Simulation summary

According to LDA, neutral V(Ge) in quartz-type GeO2 (27 atoms/cell) has a total magnetization of the cell of 4 μ_B and a maximum local spin moment of 0.952 μ_B.

According to PBE+D3(BJ), Zn(Ga) (next to 1 In and 3 Se) in trigonal InGa3Se3S in P3m1 (substitution level 1/12) (remark: doubtful: the moment doesn't fit the electron count, so bands are partly filled on this k-mesh) has a total magnetization of the cell of 0.554 μ_B and a maximum local spin moment of 0.020 μ_B.

According to LDA, N(O) in cubic CsAlO2 in Fd-3m (substitution level 1/16) has a total magnetization of the cell of 1 μ_B.

According to PBE+rVV10L, Bi(Hf) in tetragonal Sr2HfTiO6 in I4/m (substitution level 1/4) (remark: doubtful) has a total magnetization of the cell of 0.109 μ_B and a maximum local spin moment of 0.019 μ_B.

According to r2SCAN, neutral V(O) (site 2 of 2) in cubic MnCr2O4 in F-43m (28 atoms/cell) has a total magnetization of the cell of 24 μ_B and a maximum local spin moment of 4.016 μ_B.

According to PBE+D3(BJ), Cu substituting for Mn in MnBi2Te4 in R-3m (1 in 4) (remark: doubtful: the moment doesn't fit the electron count, so bands are partly filled on this k-mesh) has a total magnetization of the cell of 14.13 μ_B and a maximum local spin moment of 4.066 μ_B.

At the PBEsol level, neutral V(Ag) in rhombohedral LiAgTa2O6 in R3 (40 atoms/cell) shows a total magnetization of the cell of 1.001 μ_B and a maximum local spin moment of 0.159 μ_B.

At the PBE level, Ga(C) in rhombohedral CaCN2 in R-3m (substitution level 1/8) (remark: doubtful) shows a total magnetization of the cell of 0.437 μ_B and a maximum local spin moment of 0.095 μ_B.

According to PBEsol, neutral V(Al) (site 3 of 3) in triclinic Na7Al3O8 in P-1 (36 atoms/cell) has a total magnetization of the cell of 3 μ_B and a maximum local spin moment of 0.801 μ_B.

According to PBE+D3(BJ), P(S) (site 3 of 3) in trigonal WMoS3Se in P3m1 (P doping level: 16.7%) (remark: doubtful) has a total magnetization of the cell of 0.157 μ_B and a maximum local spin moment of 0.045 μ_B.

According to PBEsol, neutral Tl(i) in hexagonal Tl3ClBr2 in P-6m2 (-2.4% biaxial strain in the (0001) plane of the ordered structure, 24-atom supercell) (remark: doubtful) has a total magnetization of the cell of 0.333 μ_B and a maximum local spin moment of 0.094 μ_B.

At the PBE+D3(BJ) level, N(S) in 2H-SnS2 in P-3m1 (+1.6% biaxial strain in the (0001) plane, 1/18 doping) shows a total magnetization of the cell of 1 μ_B and a maximum local spin moment of 0.624 μ_B.

At the HSE06@PBE level, As(Se) in a sheet of ordered AlSe0.5S0.5 (substitution level 1/9) (remark: doubtful) shows a total magnetization of the cell of 1 μ_B.

At the r2SCAN+D3(BJ)-ATM level, neutral V(Sc) in wolframite-type ScTaO4 (24 atoms/cell) shows a total magnetization of the cell of 3 μ_B and a maximum local spin moment of 0.799 μ_B.

According to PBE, Zn substituting for Na (site 2 of 2) in Na2TaNbO6 in R3 (1 in 6) (remark: doubtful) has a total magnetization of the cell of 0.246 μ_B and a maximum local spin moment of 0.074 μ_B.

At the LDA level, Hg(Ga) (site 2 of 5) in trigonal ordered Ga0.625Al0.375N in P3m1 (substitution level 1/15) (remark: doubtful) shows a total magnetization of the cell of 0.000 μ_B and a maximum local spin moment of 0.000 μ_B.

At the PBEsol level, a neutral Cu interstitial in LaYTa2O8 in C2 (24-atom cell) shows a total magnetization of the cell of 0.998 μ_B and a maximum local spin moment of 0.058 μ_B.

According to PBEsol, N(O) (next to 2 Si and 1 Ti) in orthorhombic TiGeSi2O8 in Immm (substitution level 1/24) has a total magnetization of the cell of 1 μ_B and a maximum local spin moment of 0.543 μ_B.

At the WC level, Si(N) in hexagonal H4NF in P63mc (substitution level 1/6) shows a total magnetization of the cell of 1 μ_B and a maximum local spin moment of 0.147 μ_B.

According to PBE, In(Si) (site 4 of 4) in monoclinic GeSi2N4 in Pm (substitution level 1/8) (remark: doubtful: the moment doesn't fit the electron count, so bands are partly filled on this k-mesh) has a total magnetization of the cell of 0.870 μ_B and a maximum local spin moment of 0.141 μ_B.

According to PBEsol, neutral F(i) in cubic AlF3 in Pm-3m (32 atoms/cell) has a total magnetization of the cell of 1 μ_B and a maximum local spin moment of 0.703 μ_B.

At the PBE+D3(BJ) level, neutral V(W) (next to 6 Se) in trigonal WMoS2Se2 in P3m1 (36 atoms/cell) (remark: doubtful) shows a total magnetization of the cell of 0.184 μ_B and a maximum local spin moment of 0.015 μ_B.

According to PBE, vanadium replacing mercury in cinnabar HgTe in P3121 (substitution level 1/12) has a total magnetization of the cell of 3 μ_B and a maximum local spin moment of 2.361 μ_B.

According to SCAN, O(N) (site 2 of 2) in beta-Si3N4 (substitution level 1/16) (remark: doubtful: the moment doesn't fit the electron count, so bands are partly filled on this k-mesh) has a total magnetization of the cell of 0.545 μ_B and a maximum local spin moment of 0.030 μ_B.